Calculated properties

diamond cubic Si (001) (Fd-3m), H-passivated thin film, t = 10.9 Å by SevenNet-l3i5 (machine-learned potential) -> excess energy per unit surface area vs. the bulk and free H2 molecules 0.470 J m⁻²
zinc-blende Sn0.5Ge0.5 (110), H-passivated thin film, t = 6.5 Å by DFT (LDA) (remark: doubtful: it includes the strain energy of another functional's geometry) -> excess energy per unit surface area vs. the bulk and free H2 molecules 0.365 J m⁻²
diamond-cubic Ge (111) (Fd-3m), H-passivated thin film, t = 16.3 Å by DFT (LDA) -> excess energy per unit surface area vs. the bulk and free H2 molecules 0.279 J m⁻²
2H-SiC (10-10) (P6_3mc), H-passivated thin film, t = 10.7 Å by PBE+rVV10L (remark: doubtful: it includes the strain energy of another functional's geometry) -> excess energy per unit surface area vs. the bulk and free H2 molecules 0.156 J m⁻²
zinc-blende Si0.5Ge0.5 (110), H-passivated thin film, t = 9.9 Å by DFT-PBE -> excess energy per unit surface area vs. the bulk and free H2 molecules 0.249 J m⁻²